When FeCo3 in Pm-3m is calculated with DFT-PBE, the a-axis lattice constant is 3.543 Å, the calculated density is 8.686 g/cm³ and the average nearest-neighbor distance ⟨dNN⟩ is 2.505 Å.
We ran PBE+D3(BJ) on Mo2SSe2Te in P3m1 (-0.75% biaxial strain in the (0001) plane) and found that its a-axis lattice constant is 3.273 Å, its length of lattice vector c is 12.82 Å, its calculated density is 7.110 g/cm³, its average nearest-neighbor distance ⟨dNN⟩ is 2.516 Å, its minimum distance from S to its nearest neighbors is 2.407 Å and its largest S–ligand distance in the first coordination shell is 2.407 Å.
When Al2B4N3P3 in Cm is calculated with PBE+D3(BJ), the a-axis lattice constant is 14.04 Å, the lattice parameter b is 2.873 Å, the length of lattice vector c is 8.769 Å, the calculated density is 2.523 g/cm³, the average nearest-neighbor distance ⟨dNN⟩ is 1.641 Å and the cell angle beta (conventional cell) is 120.3 degrees.
We ran PBE+D3(BJ) on NbMo3S4Se4 in P3m1 (+3% biaxial strain in the (0001) plane) and found that its a-axis lattice constant is 3.339 Å, its length of lattice vector c is 24.44 Å, its calculated density is 5.804 g/cm³, its average nearest-neighbor distance ⟨dNN⟩ is 2.492 Å, its minimum distance from Nb to its nearest neighbors is 2.575 Å and its largest Nb–ligand distance in the first coordination shell is 2.579 Å.
We ran DFT (r2SCAN) on HfZrO4 in C2/m (ordered, space group C2/m, 25% unlike pairs) and found that its a-axis lattice constant is 11.31 Å, its lattice parameter b is 3.997 Å, its length of lattice vector c is 7.996 Å, its calculated density is 6.551 g/cm³, its average nearest-neighbor distance ⟨dNN⟩ is 2.057 Å and its cell angle beta (conventional cell) is 110.6 degrees.
We ran DFT (LDA) on RhIr3O8 in Cmmm ((001)-plane biaxial strain: +1%) and found that its a-axis lattice constant is 6.346 Å, its lattice parameter b is 6.363 Å, its length of lattice vector c is 6.218 Å, its calculated density is 10.68 g/cm³, its average nearest-neighbor distance ⟨dNN⟩ is 1.953 Å and its minimum distance from O to its nearest neighbors is 1.948 Å.
We ran PBE+D3(BJ) on WSTe in P63mc and found that its a-axis lattice constant is 3.319 Å, its length of lattice vector c is 12.83 Å, its calculated density is 9.318 g/cm³ and its average nearest-neighbor distance ⟨dNN⟩ is 2.523 Å.
When TiWO5 in I4mm (pressure: 12 GPa) is calculated with DFT (r2SCAN), the a-axis lattice constant is 5.116 Å, the length of lattice vector c is 8.529 Å, the calculated density is 4.637 g/cm³, the average nearest-neighbor distance ⟨dNN⟩ is 1.812 Å, the minimum distance from Ti to its nearest neighbors is 1.800 Å and the largest Ti–ligand distance in the first coordination shell is 1.848 Å.